Simulation summary

H2ZnO2 (P-3m1), sheet, 1 layer / r2SCAN+D3(BJ) / height difference Δz between the highest and lowest atoms 3.975 angstrom / a-axis lattice constant 3.166 angstrom
GaS, neutral S vacancy in a sheet, 36-atom cell / DFT (PBE) / height difference Δz between the highest and lowest atoms 4.866 angstrom / average outward displacement of the defect's nearest neighbors -0.218 angstrom / largest atomic shift in the host crystal 0.260 angstrom
BiSbSe3, substitutional Mn on the Bi site (MnBi) in a sheet, 25% Mn / DFT (PBE) / height difference Δz between the highest and lowest atoms 6.993 angstrom / average of the 6 shortest interatomic distances from the doping site 2.645 angstrom / relative change in area per atom -1.855 %
SnSiTe, Ge substituting for Si in a sheet, 5.56% Ge / DFT (PBEsol) / height difference Δz between the highest and lowest atoms 7.674 angstrom / average of the 4 shortest interatomic distances from the doping site 2.712 angstrom / relative change in area per atom 1.370 %
CrOCl, substitutional Se on the Cl site (SeCl) in a sheet, 12.5% Se / DFT-LDA / height difference Δz between the highest and lowest atoms 5.105 angstrom / average of the 2 shortest interatomic distances from the doping site 2.298 angstrom / relative change in area per atom -0.139 %
NbSSe, substitutional Ta on the Nb site (TaNb) in a sheet, under +1% of biaxial strain in its plane, 25% Ta / DFT (PBE) / height difference Δz between the highest and lowest atoms 3.302 angstrom / average of the 6 shortest interatomic distances from the doping site 2.551 angstrom / relative change in area per atom 0.000 %
ordered GeS0.5Se0.5, substitutional P on the S site (PS) in a sheet, under -1.2% of biaxial strain in its plane, 12.5% P / DFT (PBE) / height difference Δz between the highest and lowest atoms 2.718 angstrom / average of the 3 shortest interatomic distances from the doping site 2.470 angstrom / relative change in area per atom 0.000 %
MoSSe, substitutional Cl on the Se site (ClSe) in a sheet, 14.3% Cl / DFT (PBE) / height difference Δz between the highest and lowest atoms 3.241 angstrom / average of the 3 shortest interatomic distances from the doping site 2.530 angstrom / relative change in area per atom -0.190 %
ordered GeS1.5Se0.5, substitutional P on the S site (PS) (site 1 of 3) in a sheet, 8.33% P / DFT (PBEsol) / height difference Δz between the highest and lowest atoms 3.090 angstrom / average of the 3 shortest interatomic distances from the doping site 2.394 angstrom / relative change in area per atom -1.114 %
MnSnH3 (Cmcm, orthorhombic), sheet, 1 layer / PBE+D3(BJ) / height difference Δz between the highest and lowest atoms 5.591 angstrom / a-axis lattice constant 2.953 angstrom / b lattice parameter 4.343 angstrom
LuInAsCl, neutral In-on-Lu antisite in a sheet, 36-atom cell / DFT (PBEsol) / height difference Δz between the highest and lowest atoms 5.067 angstrom / average outward displacement of the defect's nearest neighbors 0.220 angstrom / largest atomic shift in the host crystal 0.268 angstrom
BiSbTe3, neutral Bi antisite on the Te site (BiTe) (next to 2 Bi and 1 Sb) in a sheet, 20-atom cell / DFT (PBEsol) / height difference Δz between the highest and lowest atoms 7.621 angstrom / average outward displacement of the defect's nearest neighbors -0.088 angstrom / largest atomic shift in the host crystal 0.121 angstrom